Computed values

r²SCAN+D3(BJ) run on monoclinic PtMo3S7Te in Pm, monoclinic, +2.4% uniaxial deformation along [100], cell otherwise fixed finished: calculated bandgap energy = 0.00 eV
PBEsol0 run on trigonal ordered Sn0.5Si0.5O2 in P312, trigonal, +1.5% biaxial strain parallel to (0001) finished: calculated bandgap energy = 4.54 eV